First-principles data

Q: What does DFT (r2SCAN) give for La6Ge2RuS14 (P3)?
A: The principal EFG component Vzz at the Ru site is -0.81 ×10²¹ V/m², the EFG asymmetry parameter η at the Ru site is 0.00, the magnitude of CQ(Ru) is 9.04 MHz and the highest nuclear quadrupole resonance frequency of ruthenium is 2.71 MHz.